First-principles data

At the r²SCAN level, Ag2CuAsS4(101) (I-4) (terminated by a half-occupied layer of Ag over S and Cu, from the bulk band edges) shows an electron affinity of 4.73 eV.

According to HSE06, the (001) surface of SrCaCo(PO4)2 (P-1) (ending in Co over O, from the bulk band edges) has an electron affinity of 1.30 eV.

According to HSE06, tetragonal lutetium digermanate(100) (terminated by O over O, O and LuGeO, from the bulk band edges) has an electron affinity of 4.00 eV.

According to HSE06, Sr4Zn3F14(10-10) (P-62m) (terminated by Zn over 2 F, from the bulk band edges) has an electron affinity of 1.39 eV.

According to HSE06, Cs2RbYF6(210) (Fm-3m) (terminated by F over 2 Cs, from the bulk band edges) has an electron affinity of 0.15 eV.

According to r²SCAN, the (001) surface of Ba3Tb2O5Cl2 (I4/mmm) (ending in Cl over Ba, from the bulk band edges) (remark: 4f levels left out) has an electron affinity of 1.72 eV.

According to r2SCAN+rVV10, the (100) surface of Ba3P4 (Fdd2) (ending in P over P and Ba, from the bulk band edges) has an electron affinity of 2.30 eV.

According to HSE06, AgCu2PS4(112) (I-42m) (terminated by S over AgCu2P, from the bulk band edges) has an electron affinity of 3.95 eV.